Simulation summary

Within rev-vdW-DF2, the reaction Al(iPr-amd)Cl* → AlCl* + iPr-amd* on Al-terminated θ-CuAl2(001) (iPr-amd: N,N'-diisopropylacetamidinate) (remark: this method missed its lab check) is found to have an energy barrier for the surface reaction from the adsorbed initial state of 0.83 eV. A surface Mo atom (bonded to 2 O and 10 Mo, and to O of the adsorbate; 1.1 Å below the adsorbate-free surface's top heavy atom) beside reacted W(CO)6 (split into C5O5W (on Mo and O) and CO (on Mo)) on Mo(110), with half a layer of O in threefold hollows (2×1) (coverage 0.89 per nm²) was studied in r2SCAN on r2SCAN+rVV10 geometries (remark: other products may be lower), where its Mo Bader charge (ground state) equals 0.68 e and its Bader charge on core-ionised Mo, counting the hole's positive charge equals 0.22 e. Within CCSD(T)//ωB97X-D3(BJ), the gas-phase dissociative ionization e⁻ + HfH2Cl → HfHCl⁺ + H + 2 e⁻ (remark: not checked against measurements) is found to have a thermodynamic threshold energy at 0 K of 10.36 eV. Within ωB97X-D3(BJ), the TS for the homogeneous vapor-phase exchange of ligands that converts TiI4 and SiH2Cl2 into TiClI3 and SiH2ClI (on the singlet surface) is found to have an interatomic distance R(Ti-I) of the cleaving bond of 2.67 angstrom, a bond order (Mayer) of the Ti–I bond undergoing cleavage of 0.85, an interatomic distance R(Si-Cl) of the cleaving bond of 2.27 angstrom, a bond order (Mayer) of the Si–Cl bond undergoing cleavage of 0.70, a distance between the Ti and Cl atoms of the bond being made of 2.48 angstrom and a Mayer bond order of the forming Ti-Cl bond of 0.59. A Cl interstitial in zinc-blende InP was studied in HSE06 hybrid DFT (remark: a lower state may be missing; this method missed its lab check), where its charge-state transition level (+1/-1) referenced to the VBM equals 1.06 eV and its charge-state transition level (+1/-1) under the CBM equals 0.36 eV. Within PBEsol + Kubo-Greenwood, randomly placed P atoms on Ta sites in Ta (Im-3m) (6.0 per 100 lattice sites, atoms at rest, averaged over directions) (remark: not checked against measurements) is found to have an electrical resistivity in the T → 0 limit of 43.0 μΩ-cm and a ρ_res/c (c = defect concentration) of 7.2 μΩ cm per % of sites. Within transition-state theory on rev-vdW-DF2//r2SCAN+rVV10, the etch step (*O)2SiF2 + HF(g) + HF(g) → (*O)SiF3 + *OH + HF(g) (HF breaking the Si-O back bond, with a second HF as the proton's relay) on OH-terminated a-SiO2, 4.1 OH/nm² (reactant-state bonds at one Si centre: r(Si–F) = 1.58/1.58 Å, r(Si–O) = 1.59/1.61 Å, cell area = 1.45 nm²) (remark: r2SCAN+rVV10 missed its lab check on barriers; one patch of a glass that a learned potential made; one site of one small amorphous model; the reference surface relaxed to a lower form; the surface is metastable, as it has a lower form) is found to have a log10 of the rate constant (s⁻¹) from the adsorbed state at 25 °C of -1.6, a log10 of the rate constant (s⁻¹) from the adsorbed state at 250 °C of 3.8 and a log10 of the rate constant (s⁻¹) from the adsorbed state at 600 °C of 6.6. Within HSE06 ΔSCF on r2SCAN+rVV10 geometries, an O atom (bonded to H and C; donating an H bond to N) of intact adsorbed acetic acid on pristine AlN(10-10) (surface coverage 1.08 nm⁻²) (remark: not checked against measurements; at best metastable, as a reacted form is lower) is found to have an O 1s binding energy shift relative to O bonded to H and C in gas-phase AcOH of -3.89 eV. Within ωB97M-V without VV10//ωB97X-D3(BJ), gaseous Zr(OMe)4(OH2) (name: aquatetramethoxozirconium) (remark: not checked against measurements) is found to have an electronic contribution to the mean static polarizability of 17.9 Å³. The O atom (of those within 4 Å) whose 1s level changes most at an O vacancy (charge +2) in amorphous In-Ga-Zn-O (In:Ga:Zn = 1:3:2) was studied in r2SCAN with a full core hole (remark: such values missed their lab check; a learned potential made the glass; some sites include a lasting rearrangement of the glass), where its standard deviation (1σ) of the O K-edge absorption centroid shift over 16 sites equals 0.28 eV, its mean O K-edge XAS centroid shift for the 5 sites bonded to 2 Ga and 1 Zn, relative to the same atom in the defect-free structure equals -0.09 eV, its shift of the centroid of the O K-edge absorption (relative to the same atom without the defect, mean over the 3 sites where it's bonded to 3 Ga) equals -0.01 eV and its shift of the centroid of the O K-edge absorption (relative to the same atom without the defect, mean over the 3 sites where it's bonded to 1 In, 2 Ga and 1 Zn) equals -0.14 eV. gaseous Mn(CO)2 (name: dicarbonylmanganese) was studied in ωB97M-V without VV10//ωB97X-D3(BJ), where its dipole moment μ equals 0.00 D. An In atom (bonded to 6 O; 3.72 Å from the defect) at an O vacancy holding one H (charge +1; as H on metal; the missing O was bonded to 3 In; nearest metals In at 2.0 Å, In at 2.2 Å, In at 2.5 Å, In at 3.2 Å and In at 3.7 Å) in amorphous form of In2O3 was studied in LAK on r2SCAN geometries (remark: such values missed their lab check, which had only other elements; a learned potential made the glass), where its ¹¹⁵In C_Q equals 334 MHz. Within r2SCAN meta-GGA, interstitial S in Rh (Fm-3m) (under 1 bar each of H2S and H2, if no compound forms) (remark: not checked against measurements) is found to have a log10 of the sulfur solubility (atoms per host atom) at 100 °C of -31.2, a log10 of the sulfur solubility (atoms per host atom) at 400 °C of -18.6 and a log10 of the sulfur solubility (atoms per host atom) at 800 °C of -12.7. The band of the bend of OH bonded to two La (mixed with the bend of OH bonded to three La; the lower in wavenumber of 2 such; one mode per cell) on hydroxylated hexagonal La2O3(0001), with 10.0 OH per nm² (1.2 nm² cell) was studied in DFT (PBEsol) (remark: not checked against measurements; one of several forms of this termination; rough, from few k-points), where its total in-plane IR intensity per cell (both components added) equals 6.0 km/mol. Y on the Si site in beta-Si3N4 (P63/m, no. 176) (defects of charge -1 at 1 × 10²⁰ cm⁻³, no scattering by free electrons or holes) was studied in HSE06 (partly with r2SCAN force constants) + T-matrix and Boltzmann transport (remark: the same calculation in r2SCAN missed its lab check on dopants that give free carriers; the defect's scattering is probably a little low; this method makes the pure crystal's conductivity far too high), where its lattice thermal conductivity perpendicular to the c axis at 300 K equals 43.9 W m-1 K-1 and its lattice thermal conductivity along the c axis at 300 K equals 77.2 W m-1 K-1. Within scalar-relativistic CCSD(T), a two-atom system of uncharged Na and Re in free space (lowest electronic state found, relative to the separated-atom limit) (remark: not checked against measurements; lacks spin-orbit coupling, which matters here) is found to have an interaction energy ΔE_int at 0.9 Å of 148.5 eV, an interaction energy ΔE_int at 1 Å of 96.85 eV, an interaction energy ΔE_int at 1.1 Å of 63.52 eV, an interaction energy ΔE_int at 1.2 Å of 42.20 eV, an interaction energy ΔE_int at 1.3 Å of 28.46 eV and an interaction energy ΔE_int at 1.4 Å of 19.14 eV. ABC-type thermal ALD of Ru on Ru(0001) (A = RuH2(PF3)4, B = CH3CH2I, C = H2) (doses: 10 Pa for 2 s then 100 Pa for 10 s then 100 Pa for 10 s, with 5 s purges) was studied in a mean-field microkinetic model on r2SCAN+rVV10//rev-vdW-DF2 (worse than guessing on published processes) (remark: this model missed its lab check; unlimited, CVD-like growth from an endless supply of gas, with solid C favoured; not yet steady), where its net growth per cycle of ruthenium at a deposition temperature of 100 °C equals 0.18 atoms/nm². The reaction HfCl4 → HfCl3* + Cl* on pristine Cu(100) (slab cell with a surface area of 1.01 nm²) was studied in RPBE//r2SCAN+rVV10 (remark: r2SCAN+rVV10 missed its lab check on barriers), where its activation energy from the adsorbed state equals 0.17 eV and its apparent activation energy relative to the separated reactants equals 0.70 eV. FeB-type HfSi (r2SCAN-relaxed structure, b < c < a) was studied in HSE06 + Boltzmann transport with a constant mean free path (remark: the same calculation in r2SCAN missed its lab check), where its normal Hall coefficient at 295 K (low field along a, negative for n-type conduction) equals -7.42 ×10⁻¹⁰ m³/C, its weak-field ordinary Hall coefficient at 295 K with the magnetic field along the b axis equals -23.7 ×10⁻¹⁰ m³/C, its 295 K low-field ordinary Hall coefficient (B along c, electrons negative, holes positive) equals -3.64 ×10⁻¹⁰ m³/C and its orientationally averaged weak-field ordinary Hall coefficient at 295 K equals -11.6 ×10⁻¹⁰ m³/C. Within r2SCAN-D4//ωB97X-D3(BJ), the gas-phase dissociation Ru(PhEt)(dmbd) → Ru(dmbd) + PhEt (PhEt: ethylbenzene, dmbd: 2,3-dimethylbutadiene) (remark: not checked against measurements) is found to have a dissociation energy at 0 K of 3.18 eV. A kink in a step parallel to the [010] direction on the (100) facet of TiN (Fm-3m, no. 225) (unreconstructed, from the vicinal (21 -1 5) surface with kinks 10.5 Å apart and terraces 8.8 Å wide, the sort of kink that has 0.5 more N atoms than the crystal and its terraces would have) was studied in DFT (PBEsol) (remark: not checked against measurements), where its kink formation energy (chemical potentials midway between the pure elements' limits) equals 375 meV. diffusion of the Ti self-interstitial along the coherent interface of C54 TiSi2(001) with O-terminated α-quartz SiO2(0001) (1:1 commensurate surface cells, twist angle 0.1°, in-plane strains of -2.9% and -3.4% in SiO2, axes chosen so that a < b < c) was studied in RPBE (remark: the same calculation in r2SCAN missed its lab check; an idealized interface; metastable, as the host can rebuild around the defect; not relaxed in its magnetic state), where its segregation energy relative to the same defect in bulk TiSi2 (negative = favourable) equals -2.79 eV. The reaction HfCl4 → HfCl3* + Cl* (dissociative adsorption) on bare rutile TiO2(110) (lateral cell area of 1.15 nm²) was studied in r2SCAN+rVV10 (remark: sensitive to the slab's thickness), where its R(Hf-O) in the transition-state geometry, new bond equals 1.93 angstrom, its R(Cl-Ti) in the transition-state geometry, new bond equals 2.28 angstrom, its transition-state interatomic distance of the Hf–Cl bond broken in the reaction equals 3.37 angstrom and its lower bound on the TS imaginary frequency equals 24 cm-1. Within rev-vdW-DF2, the band of the Al-Cl stretch of Cl bonded to Al and Mo (mixed with the motion of the slab's own bonds; 3 modes per cell) at the reacting site after the step MoOCl4 → MoOCl3* + Cl* on bare Al(111) (1.1 nm² cell) (remark: the product may have lower forms) is found to have an average bond length for the stretching mode of 2.338 angstrom.